Computed values

HISS gives a Ge-site vacancy close to the SiO2/Si0.25Ge0.75(001) interface with relaxed Si0.25Ge0.75 (depth 2.1 Å into Si0.25Ge0.75 measured from interface 2, site with 2 Ge and 2 Si bonding partners, Fermi energy at the Si0.25Ge0.75 VBM, μ_Ge referenced to Ge) (remark: one site in one model; not converged with the cell's size; not checked against measurements) a formation energy, charge state +1 of 3.47 eV and a formation energy, charge state 0 of 3.43 eV.
r2SCAN+rVV10 with HSE06 band edges predicts that an Au substitutional on Mo (Au_Mo) in 2H-MoSe2 (P63/mmc, hexagonal) (best-case growth conditions for incorporation, μ_Au = -0.18 eV and μ_Mo = -2.27 eV with the elemental standard states as zero) (remark: not checked against measurements) has a defect formation energy ΔH_D,q (q = +1, E_F = E_V) of 3.27 eV, a defect formation energy ΔH_D,q (q = 0, E_F = E_V) of 3.52 eV, a defect formation energy ΔH_D,q (q = -1, E_F = E_V) of 4.25 eV and a defect formation enthalpy with the Fermi energy at midgap of 3.52 eV.
ωB97M-V//r2SCAN+rVV10 predicts that the reaction Fe* + 3 F* + 2 CH4(g) → Fe vacancy + FeF(CH3)2(g) + 2 HF(g) at a top Fe atom (originally bonded to 5 F) on FeF3(01-12) at its fivefold site (1.33 nm² cell) (remark: r2SCAN+rVV10 missed its lab check on which materials etch) has an energy of the overall reaction per atom removed of 7.38 eV.
LAK on r2SCAN geometries gives amorphous In-Ga-Zn-O (In:Ga:Zn = 1:1:2) (no defects introduced) (remark: such values missed their lab check, which had only other elements; a learned potential made the glass) a mean absolute ¹¹⁵In quadrupolar coupling constant C_Q averaged over 8 quenched samples of 206 MHz, a mean absolute ¹¹⁵In quadrupolar coupling constant C_Q (minimum of 8 quenched samples) of 198 MHz, a mean absolute C_Q(¹¹⁵In), max. of 8 quenched samples of 222 MHz and a 1σ inter-sample scatter of the mean ¹¹⁵In NQCC magnitude, C_Q, over 8 quenched models of 9 MHz.
PBEsol on rescaled r2SCAN geometries predicts that a free-standing (100) slab, 3.06 nm thick, of RuSi (Pm-3m, cubic) (thickness 21 atomic layers, two Si-terminated surfaces, T = 300 K, I ∥ [011]) (remark: not checked against measurements) has a Sharvin conductance per width G_Sh/W at a Fermi-level offset of -0.2 eV of 21.4 G₀/nm, a Sharvin conductance per width G_Sh/W at a Fermi-level offset of -0.1 eV of 20.1 G₀/nm, a Sharvin conductance per width G_Sh/W at a Fermi-level offset of +0.1 eV of 17.9 G₀/nm and a Sharvin conductance per width G_Sh/W at a Fermi-level offset of +0.2 eV of 17.4 G₀/nm.
HSE06 ΔSCF on r2SCAN geometries gives an In atom (with a share of the trapped electrons; neighbours O at 2.25, 2.27, 2.31, 2.36 and 2.41 Å; nearest metal Zn at 3.03 Å; 1.91 Å from the defect) at an O vacancy (charge 0; the missing O was bonded to 3 In; nearest metals In at 1.9 Å, In at 2.0 Å, In at 2.6 Å, Ga at 2.7 Å and Ga at 3.2 Å) in amorphous In-Ga-Zn-O (In:Ga:Zn = 2:1:3) (remark: not checked against measurements; a learned potential made the glass) an In 3d chemical shift in binding energy, referenced to the average of all In sites in the defect-free film of -0.44 eV.
RPBE on r2SCAN+rVV10 geometries predicts that a short-circuited Ti(0001)/ZrO2(001)/Ti(0001) capacitor with a polar Pca2_1 film (single-domain film of 8 cation planes, atomically sharp contacts to hcp titanium strained to match it, polarization with respect to the cubic fluorite phase) (remark: the same calculation in r2SCAN+rVV10 missed its lab check; includes any change in the interface's bonding) has a Δφ_Bn on switching P from pointing toward the electrode to pointing away from it of 0.31 eV.
r2SCAN predicts that Ar at an interstitial site (Ar_i) in AuAl2 (Fm-3m, cubic) (lowest-energy site, Ar coordinated by 8 Al and 6 Au) has a ħω_min of the three Ar normal modes (frozen host) of 24 meV, an Ar vibrational energy ħω (middle of three modes, frozen host lattice) of 24 meV and a vibrational quantum hν of Ar in a rigid host (stiffest of three modes) of 24 meV.
r2SCAN gives a Ga atom (bonded to 4 O at 1.82 to 1.90 Å) (the lower in coupling of 2 such) in amorphous InGaO_x (In/Ga = 1/5) (melt-quench model no. 7, without defects) (remark: such values missed their lab check; a learned potential made the glass) a gallium-71 quadrupolar coupling C_Q of 21.7 MHz and an EFG asymmetry parameter η of 0.61.
r2SCAN gives Mo on Hf's site in a stack of monoclinic HfO2(010) between Mo(110) electrodes (interface #1, 10.4 Å from the electrode's outermost atomic layer, in the monoclinic phase of HfO2, CN = 7 (O), 9.4×10¹³/cm²) (remark: one site in one model; not checked against measurements) a formation energy at the electrode's Fermi level (against bcc Mo and hcp Hf) of 5.75 eV.
rev-vdW-DF2 predicts that Al(C2H5)3 on Al/Ir-terminated IrAl(110) with 6.8 preadsorbed Cl atoms/nm² (A = 1.02 nm²) (remark: this method missed its lab check on clean surfaces; an adsorbed state may be short-lived; it may split as it lands; a bond is so stretched that an adsorbate may be little more than its pieces; it binds differently on the clean surface) has a ΔΔE_ads vs. clean surface (positive = weaker binding) of 0.74 eV.
r2SCAN predicts that B substituting for Ga at the Ga core of a 90° Shockley partial in GaAs (F-43m, cubic) (Burgers vector 1/6⟨112⟩, line along ⟨110⟩, glide plane (111), core structure: glide set, with the double-period reconstruction, one defect per 16.0 Å of line) has a distance between boron and its closest atom in the bulk, charge 0 of 2.17 Å, a Lowdin charge of B, bulk defect in charge state 0 of -0.37 e and a V_rel in bulk (charge state 0) of -21.4 Å³.
RPBE//rev-vdW-DF2 predicts that the reaction Sc(Me-amd)Cp2* → Sc(cyclo[CCHCHCHCH])(Me-amd)(Cp)* + H* on Al/Sc-terminated Al3Sc(111) precovered with 15.3 Al per nm² (2.03 nm² cell, Me-amd: N,N'-dimethylacetamidinate) (remark: the surface itself rearranges; the layer rearranges into a higher form than its reference, and a lower one may exist; the barrier may be too low, as DFT didn't follow the whole path; only an estimate, as no saddle converged; the reactant is unbound in this method, so this means little) has a forward activation barrier from the adsorbed reactant of 1.12 eV.
HSE06//r2SCAN+rVV10 predicts that initially bare Si(111), with adatoms and rest atoms (2×2), after adsorbing 7.8 Br per nm² (1.53 nm² cell) (remark: a rebuilt layer, which a real surface needn't reach; r2SCAN+rVV10 missed its lab check on level shifts) has a HOMO level of the slab's upper half relative to vacuum of -6.00 eV and a lowest unoccupied eigenvalue of the upper half of the slab, aligned to the vacuum level of -4.38 eV.
rev-vdW-DF2 predicts that the reaction Ti(N(CH3)2)2Cl* → Ti(N(CH3)2)2* + Cl* on Si/Ti-terminated C54-TiSi2(131) (axes a < b < c) (remark: this method puts whole depositions too far uphill) has a reaction energy relative to isolated adsorbed species, without coadsorbate interactions of 0.02 eV.
PBEsol on HSE06 geometries gives O on N's site next to Si on B's site in BN (F-43m) (charge +1, spin 1/2, about Cs symmetry, nucleus: N with 3 B at 1.56 to 1.57 Å and 1 Si at 1.69 Å, 3.09 Å from the atom with the most spin, mean of 2 alike) (remark: this charge is never the stable one) an isotropic hyperfine parameter A_iso of ¹⁴N of 4.75 MHz, a dipolar hyperfine coupling T of ¹⁴N (A∥ = A_iso + 2T) of 0.99 MHz, an e²Qq/h (¹⁴N) of -0.63 MHz and a Voronoi spin population of the atom of 0.021 electrons.
LAK on r2SCAN geometries predicts that a Ga atom (bonded to 4 O; 3.63 Å from the defect) at an O vacancy holding two H (charge 0; as two H on metals; the missing O was bonded to 2 Ga and 1 Zn; nearest metals Ga at 1.7 Å, Ga at 2.9 Å, Ga at 3.1 Å, Zn at 3.6 Å and Ga at 3.7 Å) in amorphous GaZnO_x (Ga/Zn = 1/1) (remark: such values missed their lab check; a learned potential made the glass; includes a lasting rearrangement of the glass) has a gallium-71 quadrupolar coupling C_Q of 8.6 MHz.
r2SCAN predicts that diffusion of interstitial Ir in NiSi2 (Fm-3m, cubic) has a Bader charge on Ir in the most stable configuration of -2.28 e, a local magnetic moment on Ir in the most stable configuration of 0 μB, a defect-induced volume change upon relaxation, lowest-energy state of 12.4 Å³, a shortest Ir-Si distance in the lowest-energy state of 2.42 Å and a shortest Ir-Ni distance in the lowest-energy state of 2.81 Å.
rev-vdW-DF2//r2SCAN+rVV10 gives the reaction O-Ni(iPr-amd)* + H2 → O-NiH* + HiPr-amd (co-reactant's ligand exchange; following O-H* + Ni(iPr-amd)2 → O-Ni(iPr-amd)* + HiPr-amd; the grafted Ni is bonded to one O and one OH of the surface; iPr-amd = N,N'-diisopropylacetamidinato) on α-cristobalite SiO2(101) with 4.9 single silanols per nm² (1.63 nm² cell) (remark: not checked against measurements; the reference surface isn't in its lowest form; the reference surface relaxed to a lower form; the surface has already gained unpaired spins) an E_ads before reaction (negative = bound) of 0.34 eV.
r2SCAN gives O on N's site with added H near the interface of Al2SiO5 on GaN(0001) (Ga-face GaN(0001)/Al2SiO5, interface no. 1, 4.1 Å on the GaN side) (remark: one site in one model; shallow levels aren't counted; its depth differs with its charge) an equilibrium charge state with E_F = E_VBM of GaN of 2 e and a thermodynamically stable charge state at E_F = E_CBM in GaN of 0.00 e.
r2SCAN on r2SCAN+rVV10 geometries gives a C atom (in C2H3O2; bonded to 3 H and C) of the adsorbed product of the step OH* + AcOH → OAc* + H2O on hydroxylated anatase TiO2(001), with 4.7 terminal OH per nm² (coverage 0.78 per nm²) (remark: the real surface's full reconstruction is left out; the product may have lower forms) a Bader effective charge of carbon in the ground state of -0.05 e, a net Bader charge of the core-ionized carbon atom, core-hole charge included of -1.09 e and a gain in QTAIM electron population of the adsorbate due to the core hole (exaggerates the charge transfer) of 0.16.
rev-vdW-DF2 predicts that the loss of one H atom from adsorbed CH3CH2OH to the Ru(0001) surface, leaving CH3CHOH* and H*, at a CO precoverage of 9.8 per nm² (A = 1.02 nm²) (remark: this method missed its lab check on clean surfaces' barriers; includes a transfer of charge that depends on the cell, and is probably overstated; the barrier may be too high, as the path starts above the reactants' lowest state) has a reverse activation energy relative to the separately adsorbed products of 1.10 eV.
HSE06-D3(BJ)//r2SCAN+rVV10 with a ωB97M-V cluster correction gives the reaction N-H* + Pt(MeCp)Me3 → N-Pt(MeCp)Me2* + CH4 (first ligand exchange) on β-Si3N4(0001) with 6.0 NH2 and 6.0 NH per nm² (1.50 nm² cell) (remark: r2SCAN+rVV10 missed its lab check on barriers) a forward barrier from the adsorbed state of 2.42 eV, a saddle-point energy relative to the reactant asymptote of 1.73 eV, a reverse barrier from the adsorbed products of 1.32 eV and an overall barrier height including desorption, max(E_j − E_i) over all states i and later states j of 2.42 eV.
optB88-vdW//rev-vdW-DF2 gives the reaction Al(CH3)2Cl* → Al(CH3)2* + Cl* on Al-terminated γ-TiAl(110) precovered with 8.8 CH3 per nm² (A = 1.37 nm²) (remark: the same calculation in rev-vdW-DF2 missed its lab check on clean surfaces' barriers; the surface itself rearranges; the layer rearranges into a lower form than its reference; an adsorbed state may be short-lived; the layer has a lower arrangement that the search missed; the barrier may be too high, as the path starts above the reactants' lowest state; the saddle has no imaginary mode on a rigid slab; counts from the reactant's rearranged layer; the top may be too high, as its layer is in a higher form than the reactant's; the search may have missed a lower arrangement of the layer; may include a further rebuilding of the surface; the layer is metastable) a forward activation barrier from the adsorbed reactant of 1.48 eV.